Crystal, Case, Functional, Remark, Result
Al(CH3)2ClF* + TiF3* → Ti(CH3)F3* + Al(CH3)ClF* step on the (110) surface of Al3Ti with Al termination, -, RPBE//rev-vdW-DF2, this method puts whole depositions too far uphill, "reaction energy E_rxn, non-interacting separate adsorbates -0.38 eV"
gaseous AlBr3(PMe3), name: tribromo(trimethylphosphine)aluminium, binary-encounter-Bethe (BEB) theory on Hartree-Fock orbitals with an ωB97M-V threshold, not checked against measurements, "k_ion (Maxwellian electrons, k_BT = 2 eV) 8.1e-16 m³/s; k_ion (Maxwellian electrons, k_BT = 3 eV) 6.5e-15 m³/s; k_ion (Maxwellian electrons, k_BT = 5 eV) 4.1e-14 m³/s; k_ion (Maxwellian electrons, k_BT = 10 eV) 2e-13 m³/s"